DFT results

AM05 predicts that the (112̄0) surface plane of trigonal CuYSe₂ (P3m1) (8.1 Å thin film) has an ionization energy of 4.61 eV.

MS-B86bl predicts that the point defect Cl_S (site 1 of 2) in triclinic InPS₂Se₂ (P1) (1-in-12 replacement) has a net spin moment of the cell of 1 μB and a largest spin moment on one atom of 0.240 μB.